First-principles data

optB88-vdW//rev-vdW-DF2 gives Ru(chd)(CO)3 adsorbed on Al-terminated RuAl(100) (chd: 1,3-cyclohexadiene) (remark: the same calculation in rev-vdW-DF2 missed its lab check; an adsorbed state has a lower form, perhaps behind a barrier) an E_ads (negative if bound) of -1.41 eV and a formation energy referenced to solid Ru and gas-phase CH₄, H₂O and H₂ of 10.28 eV.
r²SCAN+rVV10 gives InMe3 adsorbed on fluorinated rutile TiO2(110), with 5.2 terminal F and 5.2 bridging F per nm² (coverage 0.87 per nm², intact) (remark: not checked against measurements; partly dissociated, with a bond stretched by over 18%; the gap nearly closes, so it's sensitive to the cell and method; depends on the slab's thickness; the surface is metastable, as it has a lower form; at best metastable, as a reacted form is lower in r2SCAN+rVV10) an adsorption energy E_ads (negative = exothermic) of -1.45 eV.
rev-vdW-DF2 gives atomic fluorine adsorbed on the clean (101̄0) facet of Ru (coverage 1.09 per nm²) (remark: the same calculation in r2SCAN+rVV10 missed its lab check) an adsorption energy E_ads (negative = exothermic) of -4.54 eV and an Ead referenced to 0.5 F₂ of -3.36 eV.
RPBE//rev-vdW-DF2 gives SiF₂ adsorbed on C49 TiSi₂(021) with Si termination (a < c < b setting) (remark: the same calculation in rev-vdW-DF2 missed its lab check) an E_ads (negative if bound) of -1.52 eV and a formation energy referenced to gas-phase HF, SiH₄ and H₂ of -2.41 eV.
rev-vdW-DF2 predicts that N₂H₄ adsorbed on a bare NiAl(110) slab (coverage 1.08 per nm², intact) (remark: the same calculation in r2SCAN+rVV10 missed its lab check) has an adsorption energy E_ads (negative = exothermic) of -1.07 eV.
HSE06-D3//r²SCAN+rVV10 gives ZrCl₄/α-Al₂O₃(0001) (clean surface) (coverage 0.73 per nm², intact) (remark: not checked against measurements) an adsorption energy E_ads (negative = exothermic) of -4.66 eV.
RPBE-D3//r²SCAN+rVV10 gives SnCl₄/hydroxylated m-ZrO₂(1̄11), bridging OH density 4.5 nm⁻² (coverage 0.75 per nm², intact) (remark: not checked against measurements; a bond of the surface opens) an adsorption energy E_ads (negative = exothermic) of -2.01 eV.
r²SCAN+rVV10 predicts that SiF₄ on amorphous SiO₂ with 4.1 Si-CH₃ groups/nm² (coverage 0.69 per nm², intact) (remark: not checked against measurements; one small patch, and a learned potential made the glass) has an adsorption energy E_ads (negative = exothermic) of -0.42 eV.
r²SCAN+rVV10 gives In(NMe2)3 adsorbed on fluorinated bixbyite In2O3(111), with 10.1 F per nm² (coverage 0.56 per nm², intact) (remark: not checked against measurements; the gap nearly closes, so it's sensitive to the cell and method; one of several forms of this termination; counts from the monomer, though the vapour can be largely dimers; a bond of the surface opens) an adsorption energy E_ads (negative = exothermic) of -3.94 eV.
ωB97M-V//r²SCAN+rVV10 predicts that SiCl₄ on AlN(101̄0) where each outermost Al holds one NH₂ and each outermost N holds one H (coverage 1.08 per nm², intact) (remark: not checked against measurements) has an adsorption energy E_ads (negative = exothermic) of -1.08 eV.
rev-vdW-DF2//r²SCAN+rVV10 predicts that atomic F adsorbed on diamond(111), with one H on each top C atom (coverage 1.14 per nm²) (remark: not checked against measurements; the gap nearly closes, so it's sensitive to the cell and method; at best metastable, as a reacted form is lower in r2SCAN+rVV10) has an adsorption energy E_ads (negative = exothermic) of -1.92 eV and an Ead referenced to 0.5 F₂ of -0.74 eV.
rev-vdW-DF2 gives the O₂/Ir(111) adsorption system (remark: this method missed its lab check) an E_ads (negative if bound) of -1.59 eV and an energy of formation from H₂O(g) and H₂(g) of 3.26 eV.
r²SCAN+rVV10 gives GaMe3 adsorbed on fluorinated monoclinic HfO2(001), with 7.6 bridging F per nm² (coverage 0.95 per nm², intact) (remark: not checked against measurements; one of several forms of this termination; the surface is metastable, as it has a lower form) an adsorption energy E_ads (negative = exothermic) of -1.14 eV.
optB88-vdW//rev-vdW-DF2 gives the AlF/W(110) adsorption system (remark: the same calculation in rev-vdW-DF2 missed its lab check) an E_ads (negative if bound) of -2.57 eV and a reaction energy of formation from solid aluminum, gaseous HF and gaseous H₂ of -2.73 eV.
vdW-DF2 gives CO₂ on unpassivated, bare Cu(111) (coverage 1.14 per nm², intact) (remark: the same calculation in r2SCAN+rVV10 missed its lab check) an adsorption energy E_ads (negative = exothermic) of -0.15 eV.
HSE06-D3//r²SCAN+rVV10 predicts that HfCl4 adsorbed on InP(100)-(2×2), ending in P dimers with one H each (coverage 0.72 per nm², intact) (remark: not checked against measurements) has an adsorption energy E_ads (negative = exothermic) of -1.55 eV.
rev-vdW-DF2 predicts that O3 adsorbed on Rh(111) precovered with 2.0 CH2CHCH2 per nm² (1.01 nm² cell) (remark: this method missed its lab check on clean surfaces; a stray imaginary mode, so a lower structure may lie near; an adsorbed state may be short-lived; it may split as it lands) has an E_ads (negative if bound) of -2.86 eV.
HSE06-D3//r²SCAN+rVV10 gives Ru(EtCp)2 adsorbed on 4H-SiC(0001), with one OH on each top Si atom (coverage 1.02 per nm², intact) (remark: not checked against measurements; an idealized termination) an adsorption energy E_ads (negative = exothermic) of -0.80 eV.
r²SCAN+rVV10 gives AlMe2(OiPr) adsorbed on fluorinated β-Ga2O3(010), with 2.9 terminal F and 8.7 bridging F per nm² (coverage 0.73 per nm², intact) (remark: not checked against measurements; counts from the monomer, though the vapour can be largely dimers; the surface is metastable, as it has a lower form; at best metastable, as a reacted form is lower in r2SCAN+rVV10; a bond of the surface opens) an adsorption energy E_ads (negative = exothermic) of -3.36 eV.
r²SCAN+rVV10 gives SiHMe3 adsorbed on a free monolayer of h-BN (coverage 0.74 per nm², intact) (remark: not checked against measurements) an adsorption energy E_ads (negative = exothermic) of -0.30 eV.
RPBE//rev-vdW-DF2 gives AlCl₃* on Al/Rh-terminated RhAl(110) (remark: the same calculation in rev-vdW-DF2 missed its lab check) an E_ads (negative if bound) of -0.94 eV and a reaction energy of formation from solid aluminum, gaseous HCl and gaseous H₂ of -3.83 eV.
RPA+rSE@PBEsol//r²SCAN+rVV10 gives trimethylaluminum (TMA) adsorbed on clean GaAs(110) (coverage 0.74 per nm², intact) (remark: not checked against measurements; counts from the monomer, though the vapour can be largely dimers) an adsorption energy E_ads (negative = exothermic) of -1.14 eV.
r²SCAN+rVV10 predicts that atomic F on the mono-Cl Ge(100) 2×1 dimer surface (coverage 0.78 per nm²) (remark: not checked against measurements; a bond of the surface opens) has an adsorption energy E_ads (negative = exothermic) of -3.31 eV and an Ead referenced to 0.5 F₂ of -2.45 eV.
ωB97M-V//r²SCAN+rVV10 gives H₂O on the wurtzite ZnO (101̄0) surface, bare (coverage 0.75 per nm², intact) an adsorption energy E_ads (negative = exothermic) of -1.22 eV.